Computed values

1. VCuTl2Se4 (C2/c): r2SCAN+rVV10 E_form -0.60 eV per atom